Simulation summary

According to DFT-r2SCAN, Cu5MgS5Se (#156) (+0.75% biaxial strain in the (0001) plane) has a density of states within about 0.4 eV of the Fermi level of 0.675 states/eV per atom, an energy relative to the unstrained cell of 0.747 meV/atom and a mean in-plane stress, positive in tension of 0.930 GPa.
According to AM05, CrNb3 (#194) has a density of states within about 0.4 eV of the Fermi level of 0.896 states/eV per atom.
At the DFT (LDA) level, BiInSb2Te6 (#5) (Imm2 order with 42% unlike pairs) shows a density of states within about 0.4 eV of the Fermi level of 0.444 states/eV per atom.
According to DFT-r2SCAN, HgPb2Sn3Te5Se (Cm) has a density of states within about 0.4 eV of the Fermi level of 0.259 states/eV per atom.
According to DFT (LDA), NiO4V (#12) has a density of states within about 0.4 eV of the Fermi level of 0.391 states/eV per atom, a spin polarisation near the Fermi level of 21.64 % and a largest spin moment on one atom of 0.408 μB.
According to vdW-DF3-opt1, Ba2P3Pd3 (#71) has a density of states within about 0.4 eV of the Fermi level of 0.379 states/eV per atom.
At the DFT-PBEsol level, HfO8VW2 (#21) (on the lattice of HfTi2VO8) shows a density of states within about 0.4 eV of the Fermi level of 0.631 states/eV per atom, a spin polarisation near the Fermi level of 18.49 % and a largest spin moment on one atom of 1.968 μB.
At the DFT-HSE06 level, CoPt6Rh2Sc3 (#12) (-1.2% biaxial strain in the (001) plane) shows a density of states within about 0.4 eV of the Fermi level of 0.411 states/eV per atom, a spin polarisation near the Fermi level of 4.07 %, a largest spin moment on one atom of 2.483 μB, an energy relative to the unstrained cell of 5.925 meV/atom and a mean in-plane stress, positive in tension of -5.379 GPa.
At the WC level, Au8Cu2Mn (#12) (+1.5% biaxial strain in the (100) plane) shows a density of states within about 0.4 eV of the Fermi level of 0.311 states/eV per atom, a spin polarisation near the Fermi level of -8.09 % and a largest spin moment on one atom of 4.145 μB.
At the DFT-PBEsol level, Pd2PuSi2 (#139) (+1.6% biaxial strain in the (110) plane) shows a density of states within about 0.4 eV of the Fermi level of 1.627 states/eV per atom, an energy relative to the unstrained cell of 4.296 meV/atom and a mean in-plane stress, positive in tension of 2.671 GPa.
At the DFT-r2SCAN level, ScFeAl2 (Cmcm) (spins alternating (100) planes) shows a density of states within about 0.4 eV of the Fermi level of 0.625 states/eV per atom and a largest spin moment on one atom of 1.830 μB.
According to DFT-HSE06, CrPd8 (#139) (spins alternating (001) planes) has a density of states within about 0.4 eV of the Fermi level of 0.714 states/eV per atom and a largest spin moment on one atom of 3.490 μB.
According to DFT-r2SCAN, CrIn2Ni12V (#139) has a density of states within about 0.4 eV of the Fermi level of 0.886 states/eV per atom, a spin polarisation near the Fermi level of 30.05 % and a largest spin moment on one atom of 2.484 μB.
According to DFT-r2SCAN, AlBNSb (#156) (at 6 GPa) has a density of states within about 0.4 eV of the Fermi level of 0.141 states/eV per atom.
At the DFT-HSE06 level, Sn3Cd3Se5Te (P4mm) shows a density of states within about 0.4 eV of the Fermi level of 0.111 states/eV per atom.
At the DFT-r2SCAN level, Mo6Nb5Ta (#71) shows a density of states within about 0.4 eV of the Fermi level of 0.676 states/eV per atom.
According to DFT-HSE06, SbSiTe3 (#8) has a density of states within about 0.4 eV of the Fermi level of 0.357 states/eV per atom.
According to DFT-HSE06, Fe2Ge3Sc2 (#63) has a density of states within about 0.4 eV of the Fermi level of 0.307 states/eV per atom, a spin polarisation near the Fermi level of -37.44 % and a largest spin moment on one atom of 3.014 μB.
According to r2SCAN+rVV10, FeO4Se (#63) (remark: not the ground state) has a density of states within about 0.4 eV of the Fermi level of 0.162 states/eV per atom, a spin polarisation near the Fermi level of 72.69 % and a largest spin moment on one atom of 3.665 μB.
According to DFT-r2SCAN, AgCo2In4Ti4 (#10) (-2.4% biaxial strain in the (001) plane) (remark: doubtful: the average over energy may be far from the value at the Fermi level itself, and can even change the other way) has a density of states within about 0.4 eV of the Fermi level of 0.658 states/eV per atom.
At the BEEF-vdW level, TaNb2Ni2Al7 (Cm) (-1.5% uniaxial strain along [010]) shows a density of states within about 0.4 eV of the Fermi level of 0.618 states/eV per atom, an energy relative to the unstrained cell of 2.836 meV/atom and a uniaxial stress, positive in tension of -3.941 GPa.
According to DFT-PBEsol, C3Hf4In (#194) has a density of states within about 0.4 eV of the Fermi level of 0.214 states/eV per atom.
According to HISS, Nb2O9Pb3Ti (#164) (on the lattice of Ba3Nb2TiO9) has a density of states within about 0.4 eV of the Fermi level of 0.273 states/eV per atom.
At the DFT-HSE06 level, HfNb2Pd15Si3 (#65) (+1.6% uniaxial strain along [010], other dimensions held) shows a density of states within about 0.4 eV of the Fermi level of 0.459 states/eV per atom.